[r2SCAN] ordered BaIn2.5Ga1.5 (No. 21), Al substituting for In (site 2 of 4), 1 out of 15: density of states within about 0.4 eV of the Fermi level = 0.267 states/eV per atom